Computed values

According to DFT (r2SCAN), interstitial H in amorphous In-W oxide (In:W = 5:1) (remark: a learned potential made the glass; not checked against measurements) has a standard deviation across sites of the energy of a hydroxyl next to two trapped electrons relative to the hydride in charge state -1 of 0.37 eV.